First-principles data

Within HSE06 hybrid DFT, the point defect O_F in zinc hexafluorostannate (R-3) is found to have a transition level above valence band (+1/0) of 1.01 eV, a transition level below conduction band (+1/0) of 5.35 eV, a transition level above valence band (0/-1) of 4.05 eV and a transition level below conduction band (0/-1) of 2.31 eV.
Within r²SCAN with HSE06 band edges, the point defect La_Sr in strontium calcium tungsten oxide Sr2CaWO6 (P2_1/c) (in the growth that favours it most) (remark: further charges may be stable) is found to have a formation energy with Fermi level at valence band top (charge +1) of -3.74 eV and a formation energy with Fermi level at valence band top (charge 0) of 0.13 eV.
the LMP (010) surface (Cmcm) (terminated by a half-occupied layer of O over Li) was studied in r²SCAN+U, where its moment within spheres of topmost atoms (Mn) equals 4.18 μB.
Within r2SCAN meta-GGA, a (10-10)-oriented surface of cobalt scandium chloride CoSc7Cl12 (R-3) (terminated by Cl over Cl, a half-occupied layer of Sc2Cl2, ScCl, Cl, ScCl and CoSc) is found to have a surface energy of 0.23 J/m².